{"compound": "Mn₂₃C₆", "space_group": "Fm3̄m", "system": "point defect Ti_Mn (12-fold site), 1-in-23 replacement", "method": "PBEsol", "remark": "doubtful", "ΔE_sub [eV]": -0.2}
{"compound": "AuAg₃Ca₂Ge₂S₄Se₄", "space_group": "P2", "method": "HSE06", "heat of formation [eV per atom]": -0.7}